- hexagonal CsAlPH [P6_3mc]: DFT-r2SCAN mean electron effective mass 0.46 m_e
- orthorhombic Mg6Au5 [Immm]: DFT-r2SCAN permittivity at 633 nm (ε1) -22, permittivity at 633 nm (ε2) 14
- Ca4InN [Cmcm]: r²SCAN+rVV10 log moment slope with log volume 0.48, hydrostatic bulk modulus 37.2 GPa
- rhombohedral CaAg2Ga [R-3m]: DFT-r2SCAN field gradient Vzz (Ca) -1.27 ×10²¹ V/m², field gradient's asymmetry (Ca) 0.00, quadrupole coupling size (Ca) 1.26 MHz, highest NQR line (Ca) 0.269 MHz, field gradient Vzz (Ag) 11.3 ×10²¹ V/m², field gradient's asymmetry (Ag) 0.00